| compound | symmetry | case | method | remark | density of states within about 0.4 eV of the Fermi level [states/eV per atom] |
|---|---|---|---|---|---|
| NbNi9Al2 | P4/mmm | +1.5% uniaxial strain along [100] | WC | doubtful | 0.505 |
| TaWMo2N2 | P21/m | -3% uniaxial strain along [100] | rev-vdW-DF2 | - | 0.324 |